{"formula": "YCo2B2N", "sg": "I4/mmm", "xc": "DFT-r2SCAN", "magnetization M [μ_B/atom]": 0.00}
{"formula": "hexagonal lanthanum(III) chloride", "sg": "P6_3/m, no. 176", "xc": "DFT-HSE06", "magnetization M [μ_B/atom]": 0.00}
{"formula": "Hf3Re", "sg": "Immm, no. 71", "xc": "DFT-PBEsol", "magnetization M [μ_B/atom]": 0.00}
{"formula": "MnPd2Te", "sg": "Fm-3m", "xc": "DFT-r2SCAN", "magnetization M [μ_B/atom]": 0.00}
{"formula": "BaPd5P3", "sg": "Cmcm, no. 63", "xc": "DFT-r2SCAN", "magnetization M [μ_B/atom]": 0.00}
{"formula": "NaVO3 (sodium trioxovanadate(V))", "sg": "P2_1/m, no. 11", "xc": "DFT-r2SCAN", "magnetization M [μ_B/atom]": 0.00}
{"formula": "CaYPtZn", "sg": "F-43m", "xc": "DFT-PBEsol", "magnetization M [μ_B/atom]": 0.00}
{"formula": "TaOsSb", "sg": "P4/nmm", "xc": "DFT-r2SCAN", "magnetization M [μ_B/atom]": 0.00}
{"formula": "K2NaSi3B2O10Cl", "sg": "P1, no. 1", "xc": "DFT-r2SCAN", "magnetization M [μ_B/atom]": 0.00}
{"formula": "Na2S2O5", "sg": "P2_1/m, no. 11", "xc": "DFT-r2SCAN", "magnetization M [μ_B/atom]": 0.00}
{"formula": "TlIClF", "sg": "P2_1/m, no. 11", "xc": "rev-vdW-DF2", "magnetization M [μ_B/atom]": 0.00}
{"formula": "orthorhombic potassium sulfocyanate", "xc": "DFT-r2SCAN", "magnetization M [μ_B/atom]": 0.00}
{"formula": "SrCaNH", "sg": "R3m, no. 160", "xc": "DFT-r2SCAN", "magnetization M [μ_B/atom]": 0.00}
{"formula": "Li5Si2", "sg": "R-3m, no. 166", "xc": "r2SCAN+rVV10", "magnetization M [μ_B/atom]": 0.00}
{"formula": "Ru2CuSb", "sg": "Fm-3m, no. 225", "xc": "r2SCAN+rVV10", "magnetization M [μ_B/atom]": 0.00}
{"formula": "Mg2HgAl", "sg": "P4/mmm, no. 123", "xc": "DFT-r2SCAN", "magnetization M [μ_B/atom]": 0.00}